DFT results

According to DFT-HSE06, the (010) face of Zr2TiIr2In3 (Amm2) (t_film = 12.9 Å) (remark: doubtful: it includes the strain energy of another functional's geometry) has a surface energy γ of 1.90 J m-2.
At the PET-OMat-S (machine-learned potential) level, the (11-20) face of TaCu2 (P6/mmm) (t_film = 8.4 Å) shows a surface energy γ of 2.04 J m-2.
According to r2SCAN+rVV10, the (11-20) surface of NiAgCu2Al6 (P3m1) (6.2 Å film) has a surface energy γ of 1.39 J m-2.
At the DFT-r2SCAN level, the (100) face of SrPt2InSb (P2_1/m) (t_film = 9.4 Å) shows a surface energy γ of 0.77 J m-2.